Simulation summary

1. rearranged form of amorphous Si3N4 with NH2 and NH, after replacing 0.9 NH2 per nm² by F, reaction NH2(surface) + HF(g) → F(surface) + NH3(g), 1.16 nm² cell: HSE06//r2SCAN+rVV10 (remark: not checked against measurements; its edge-sharing tetrahedra may be unusually reactive; one patch of a glass that a learned potential made) mean energy change of the reaction on going from zero to this coverage -1.13 eV
2. ethylenediamine-assisted hydrolysis of the Si–Si bond in the silicon cluster model Si(OH)<sub>3</sub>-SiH<sub>3</sub> in aqueous solution, associative pathway, 3 additional explicit waters, etchant concentration 1 mol/L: ωB97M-V/SMD//B3LYP-D4 (remark: this method missed its lab check) free energy of the H-transfer transition state TS4 relative to the isolated reactants at 25 °C 12.2 kJ mol⁻¹, G<sub>rel</sub> of the product complex (25 °C, reference: infinitely separated reactants) -110.4 kJ mol⁻¹
3. an O vacancy with added 2 F near the interface of amorphous SiO2 on amorphous InGaZnO4, 0.3 Å into the amorphous SiO2 from interface 1: TASK (remark: one site in one model; one charge is only metastable; the same calculation in HSE06 missed its lab check) E<sub>t</sub> − E<sub>v</sub> (+2/+1), a-InGaZnO<sub>4</sub> -1.11 eV, E<sub>t</sub> − E<sub>v</sub> (+1/0), a-InGaZnO<sub>4</sub> -0.45 eV
4. C at the Σ17 (530)[001] STGB in bcc Mo, area per solute atom of 0.87 nm²: r²SCAN (remark: this method missed its lab check) impurity segregation energy at the preferred site with respect to an interstitial position in bulk Mo (negative = exothermic) -2.28 eV
5. 2H-tungsten(IV) selenide, O-on-Se substitution next to a Cl-on-Se substitution, 2H polytype, at the measured lattice, charge +1, atom: O with 3 W at 2.06 to 2.07 Å, part of the defect: r2SCAN ΔSCF (remark: such values missed their lab check) O 1s XPS chemical shift vs. O on the Se site (q = 0) 0.60 eV, initial-state contribution to the O 1s core-level shift relative to substitutional O on the Se site in charge state 0 0.56 eV, core-hole screening contribution to the O 1s binding-energy shift with respect to substitutional O_Se with charge 0 0.04 eV
6. amorphous oxide with a metal composition of In:Ga:Zn = 3:1:2, O atom (bonded to 3 In and 1 Zn; to 2 In and 1 Zn without the defect; 3.56 Å from the defect) at an O vacancy (charge 0; the missing O was bonded to 3 In and 1 Zn; nearest metals Zn at 1.6 Å, In at 1.9 Å, In at 2.5 Å, In at 2.9 Å and In at 3.1 Å): r²SCAN (remark: such values missed their lab check; a learned potential made the glass; it may ionize in a larger cell) ¹⁷O quadrupole coupling constant (C_Q) 2.04 MHz, asymmetry η<sub>Q</sub> of the quadrupole coupling tensor 0.40
7. H atom transfer from adsorbed CH<sub>3</sub>NC(CH<sub>3</sub>)NCH<sub>2</sub> to the Al-terminated RuAl(100) surface, leaving CH<sub>3</sub>NC(CH<sub>3</sub>)NCH*: RPBE//rev-vdW-DF2 (remark: not checked against measurements) reaction energy relative to isolated adsorbed species, without coadsorbate interactions 1.12 eV
8. first intermediate in H<sub>3</sub>PO<sub>4</sub>-induced Y–O bond rupture in water for an Y(OH)<sub>2</sub>(H<sub>2</sub>O)–OY(OH)<sub>2</sub>(H<sub>2</sub>O) cluster representing Y<sub>2</sub>O<sub>3</sub>, 3 further explicit waters, etchant at 1 mol/L, a path on which the metal first binds the new group; at this point: with the bond whole and a new group other than water on the metal: B3LYP-D4/C-PCM yttrium–oxygen separation along the bond to the leaving group 2.253 Å
9. CCCC* → 2 C2* on the Si-terminated IrSi(011) surface (b < a < c): harmonic transition-state theory on rev-vdW-DF2 (remark: this method missed its lab check on barriers) 200 °C forward rate constant, log10(k/s⁻¹) -3.2, 300 °C forward rate constant, log10(k/s⁻¹) -0.5, 400 °C forward rate constant, log10(k/s⁻¹) 1.4, 300 °C reverse rate constant per site at unit coverages, log10(k/s⁻¹) 3.7
10. amorphous Al2O3 with 7.2 F per nm², surface Al atom (bonded to 2 F and O, and to C of the adsorbate; level with the adsorbate-free surface's top heavy atom) beside reacted InMe3 (split into C2H6In (on F) and CH3 (on Al)), coverage 0.90 per nm²: HSE06 ΔSCF on r2SCAN+rVV10 geometries (remark: its lab check passed, but had no case like this; one small patch, and a learned potential made the glass; the surface is metastable, as it has a lower form; its calibration, in a metal, may not carry over; other products may be lower) Al 2p3/2 core-electron binding energy (CEBE) from the adsorbate-free substrate's vacuum level on a scale anchored to one measured line 81.21 eV
11. amorphous Ga-Zn oxide (Ga:Zn = 2:1), O atom (bonded to 3 Ga at 1.86 to 1.90 Å), defect-free, quenched sample 1: LAK on r2SCAN geometries (remark: such values missed their lab check; a learned potential made the glass) ¹⁷O quadrupole coupling constant (C_Q) 4.53 MHz
12. Zn–Cd pair (neutral atoms, isolated), collision treated classically, repulsive wall only, lowest state found, as a function of relative translational energy: scalar-relativistic ωB97M-V (remark: not checked against measurements) cross section for momentum transfer at an energy of 100 eV 4.46 Å², cross section for momentum transfer at an energy of 300 eV 2.82 Å², cross section for momentum transfer at an energy of 1000 eV 1.51 Å², cross section for momentum transfer at an energy of 3000 eV 0.808 Å²
13. HfO2 on Si(001), Hf atom (bonded to 6 O at 2.01 to 2.11 Å; 6.9 Å into the amorphous HfO2 from the interface) in a stack: r2SCAN ΔSCF on HSE06 geometries (remark: atoms' shifts narrowly missed their lab check; one small model of the interface; the frozen core made Hf's shifts 21% too large in test molecules) ΔBE(Hf 4f) vs. the amorphous HfO<sub>2</sub> interior mean -0.44 eV
14. clean Ru(0001), reaction OctSH → C8H17S* + H* (by S-H scission; OctSH = 1-octanethiol), cell footprint 1.57 nm²: rev-vdW-DF2//r2SCAN+rVV10 (remark: not checked against measurements) reaction energy from the separated reactants to the adsorbed products, with the surface annealed -3.48 eV
15. Ta(NMe2)5 adsorbed on bare α-quartz SiO2(0001), closed by siloxane bridges, coverage 0.70 per nm², intact: RPBE-D3//r2SCAN+rVV10 (remark: not checked against measurements) electronic adsorption energy ΔE<sub>ads</sub>, exothermic negative -0.70 eV
16. Sc-O bond breaking by HF(aq) plus H<sub>3</sub>O⁺(aq) in Sc<sub>2</sub>O<sub>3</sub> modeled as a ScF<sub>2</sub>(H<sub>2</sub>O)-OSc(OH)<sub>2</sub>(H<sub>2</sub>O) cluster, microsolvated by 3 additional H2O, c(preassociated etchant) = 1 mol/L, entering ligand first adds to the metal center: LC-ωPBE-D3(BJ)/SMD//B3LYP-D4 (remark: this method missed its lab check; includes the metal's uptake of water; the metal may hold too few waters; forms with a further bridge, which can be much lower, were left out) relative Gibbs energy of the pre-reactive complex (25 °C, separated reactants as zero) -138.4 kJ mol⁻¹, free energy of the Sc–F bond-forming transition state TS1 relative to the isolated reactants at 25 °C -127.2 kJ mol⁻¹, Gibbs free energy of the intermediate (bond intact, new non-water ligand on the metal) relative to the separated reactants at 25 °C -181.3 kJ mol⁻¹, ΔG(isolated reactants → transition state 2) for cleavage of the Sc–O bond at 25 °C -137.6 kJ mol⁻¹, G<sub>rel</sub> of the product complex (25 °C, reference: infinitely separated reactants) -160.1 kJ mol⁻¹
17. (-111)-oriented monoclinic ZrO<sub>2</sub> after surface hydroxylation (4.5 × 10¹⁴ OH/cm² in bridging sites), C atom (in C4H12NSi; bonded to 2 H, N and C; one of 2 alike) of the adsorbed product of the step O-H* + SiH2(NEt2)2 → O-SiH2(NEt2)* + HNEt2, areal coverage of 0.75 per square nanometer: PBEsol ΔSCF on r2SCAN+rVV10 geometries (remark: not checked against measurements; the product may have lower forms) core-level C 1s binding-energy shift (relative to C bonded to 2 H, N and C in gaseous SiH2(NEt2)2) -0.53 eV
18. low-density non-crystalline InGaZnO<sub>4</sub> (mass density 4.75 g/cm³), Ga atom (bonded to 4 O; 2.37 Å from the defect) at interstitial H (charge -1; as a hydroxyl; nearest metals Ga at 2.4 Å, Zn at 2.7 Å, In at 2.7 Å, In at 2.9 Å and Ga at 2.9 Å): LAK on r2SCAN geometries (remark: such values missed their lab check; a learned potential made the glass; it may ionize in a larger cell; metals trap two of the electrons, and in HSE06 such forms are almost never as stable as charge +1) C_Q (e²qQ/h) of ⁷¹Ga -13.4 MHz
19. OsSi (space group Pm-3m), stoichiometric crystal: r2SCAN + transition-state theory with r2SCAN vibrations (remark: this method missed its lab check on diffusion in compounds; uses lower magnetic states in which it wasn't relaxed; a lower path may exist) diffusion activation energy Q of Si for net transport, not tracer diffusion, at 300 °C 2.92 eV, log10 of the mass-transport (non-tracer) diffusion coefficient of Si in cm²/s at 100 °C -40.4, log10 of the mass-transport (non-tracer) diffusion coefficient of Si in cm²/s at 300 °C -26.6, log10 of the mass-transport (non-tracer) diffusion coefficient of Si in cm²/s at 400 °C -22.8, Arrhenius prefactor of the net-transport (non-tracer) diffusivity of Si 0.1 cm²/s, activation volume ΔV* of the net-transport diffusion coefficient of Si (not the tracer coefficient) 1.13 atomic volumes
20. gas-phase reaction SiF3(SH) → SiF3 + SH: PBE0-D3(BJ) (remark: not checked against measurements) bond dissociation enthalpy at 298 K 394.6 kJ mol⁻¹, molar reaction entropy Δ_rS_m at 298 K and 1 bar 147 J/(mol K)
21. 6.25 cat% La-doped polar orthorhombic HfO<sub>2</sub> (Pca21) with charge-compensating vacancies on 1.56% of the oxygen sites and dopants sequentially filling neighboring cation layers perpendicular to the c axis, Hf<sub>30</sub>La<sub>2</sub>O<sub>63</sub> simulation cell under stress-free conditions, homogeneous 180° switching through the Pbcm structure with oxygen crossing the metal-atom planes: LDA (remark: not checked against measurements) activation barrier for ferroelectric switching 144.4 meV per formula unit, ΔE(reversed − initial), same dopant site occupancy -0.2 meV per formula unit, P<sub>s</sub> = ΔP/2 along the c axis 63.6 μC/cm²
22. hexagonal La2O3 (space group P-3m1), Na migration by the interstitial mechanism, path: the lowest for long-range travel within one plane, charge +1: PBEsol (remark: not checked against measurements) diffusion barrier 1.69 eV, volume of migration, defined as +∂E<sub>m</sub>/∂p 17.0 Å³, ∂E<sub>m</sub>/∂ε<sub>biax</sub> in the (001) plane, tensile strain positive 130 meV/%, min. dE_m/dε over orientations (uniaxial stress ∥ [100], tensile ε > 0) -2 meV/%, highest change in migration barrier per unit tensile strain over all orientations, uniaxial stress along [100] 40 meV/%
23. the reaction SiH3N(C(CH3)(NCH(CH3)2))(CH(CH3)2)* → SiH2N(C(CH3)(NCH(CH3)2))(CH(CH3)2)* + H* on Si-terminated CoSi2(111): r2SCAN+rVV10//rev-vdW-DF2 (remark: not checked against measurements) reaction energy relative to isolated adsorbed species, without coadsorbate interactions -1.77 eV
24. the gas-phase reaction CH3CHNH → CH3CN + H2: CCSD(T)//PBE0-D3(BJ) (remark: not checked against measurements) ΔH_298K of reaction 33.4 kJ mol⁻¹
25. single Mo adatom on Ti-substituted Cu(100) (Ti in 1/4 of the top layer): transition-state theory on PBEsol (remark: not checked against measurements; the search for paths was incomplete; the adatom is metastable, as it's lower once it enters or rearranges the surface; a saddle lies slightly off the traced path; the added element's arrangement is assumed; the prefactor is assumed, and may be tenfold off) rate constant k<sub>ex</sub>(25 °C) per path for exchange with a surface atom 3.3e+09 s⁻¹, rate constant k<sub>ex</sub>(100 °C) per path for exchange with a surface atom 1.9e+10 s⁻¹, rate constant k<sub>ex</sub>(250 °C) per path for exchange with a surface atom 1.5e+11 s⁻¹, rate constant k<sub>ex</sub>(400 °C) per path for exchange with a surface atom 4.9e+11 s⁻¹
26. HCl/a-HfO<sub>2</sub> at 0.8 HCl adsorbed per nm², with 6.7 OH per nm² before adsorption, simulation cell with a 1.20 nm² cross-section parallel to the surface: r2SCAN+rVV10 (remark: a rebuilt layer, which a real surface needn't reach; one patch of a glass that a learned potential made) Q<sub>Bader</sub> (mean) of added Cl bound to 1 Hf -0.76 e, average Cl–Hf bond length of added Cl bonded to 1 Hf 2.610 Å
27. N on O's site in amorphous In-Ga-Zn oxide (In:Ga:Zn = 2:2:1), at an O site originally bonded to Ga at 1.89 Å, In at 2.08 Å, In at 2.09 Å: HSE06 (relaxed in HSE06) (remark: a learned potential made the glass; not checked against measurements, and a related check on crystals missed; one site in one model) defect correlation energy U_eff -1.15 eV
28. an interstitial O2 molecule in amorphous In-Ga oxide (In:Ga = 3:1), at a site beside a void where it rests at charge 0 as a triplet O2 molecule, with O bonded to no metal, and O bonded to no metal: HSE06 (relaxed in HSE06) (remark: a learned potential made the glass; not checked against measurements, and a related check on crystals missed; one site in one model) trap depth E<sub>c</sub> − E<sub>t</sub> (0/-2) 0.37 eV, trap depth E<sub>c</sub> − E<sub>t</sub> (0/-1) 0.61 eV, trap depth E<sub>c</sub> − E<sub>t</sub> (-1/-2) 0.13 eV
29. clean Ge(100) p(2×2) with asymmetric dimers, etch step (*Ge)2(*GeCl)GeCl → (*Ge)2GeCl2 + *Ge (Cl moving from its neighbour; once the site has reacted with 1 Cl2), simulation cell with a 1.28 nm² cross-section parallel to the surface: r2SCAN+rVV10 (remark: this method missed its lab check on barriers; other bonds change too; the product isn't quite the equation's) reverse activation energy 1.17 eV
30. 4H-SiC (space group P63mc), interstitial W, net spin 0 μB at charge +4 and 1 μB at charge +3: r²SCAN (remark: an unsure charge correction; one charge would lose its carrier to a band; this method missed its lab check) trap level E<sub>t</sub> − E<sub>v</sub> (+4/+3) -0.23 eV, trap depth E<sub>c</sub> − E<sub>t</sub> (+4/+3) 2.84 eV
31. amorphous In-Zn-O with In:Zn = 1:5, O atom (bonded to 4 Zn; 3.47 Å from the defect) at an O vacancy (charge +2; the missing O was bonded to 4 Zn; nearest metals Zn at 2.0 Å, Zn at 2.4 Å, Zn at 2.4 Å, Zn at 2.5 Å and Zn at 3.2 Å): HSE06 on r2SCAN geometries (remark: such values missed their lab check; a learned potential made the glass; includes a lasting rearrangement of the glass) ¹⁷O quadrupole coupling constant (C_Q) 1.89 MHz
32. amorphous In-Ga-Zn oxide (In:Ga:Zn = 1:1:2), O atom (bonded to 1 In, 2 Ga and 1 Zn at 1.89 to 2.44 Å), defect-free, quenched sample 4: r2SCAN with semicore states (remark: such values missed their lab check; a learned potential made the glass) ¹⁷O quadrupole coupling constant (C_Q) 5.27 MHz